Computed values

Sr2AmTaO6 (P21/c) by r2SCAN → volume 14.6 Å³/atom
CrNb$_{2}$O$_{6}$ (P4$_{2}$/mnm) by r²SCAN+U → volume 11.2 Å³/atom
V12WSi3 (Pmmm) by r2SCAN → volume 13.1 Å³/atom
La$_{6}$N$_{5}$ (C2/m) by r2SCAN → volume 20.3 Å³/atom
AcRh$_{2}$O$_{6}$ (P$\bar{3}$1m) by r2SCAN → volume 13.9 Å³/atom
La$_{12}$Sn$_{5}$S$_{28}$ (P1) by r²SCAN+rVV10 → volume 24.7 Å³/atom
NbMoRhPt (Pmmm) by r2SCAN → volume 15.3 Å³/atom
Cs$_{2}$PaNp$_{3}$O$_{12}$ (P$\bar{1}$) by r2SCAN → volume 19.5 Å³/atom